Computed values

| formula | case | functional | remark | passivation reaction energy (negative if exothermic) exchanging atoms with H2 molecules (Fermi level at mid-gap of amorphous InGaZnO4) [eV] |
|---|---|---|---|---|
| an O vacancy with added H near the interface of amorphous Al2O3 on amorphous InGaZnO4 | 6.4 Å into the amorphous InGaZnO4 from interface 1 | HISS | one site in one model; the defect moves or rebonds away from this site; a lower structure may be missing; the passivant doesn't stay bonded at the defect; includes a wider rearrangement of the stack; not checked against measurements | -2.34 |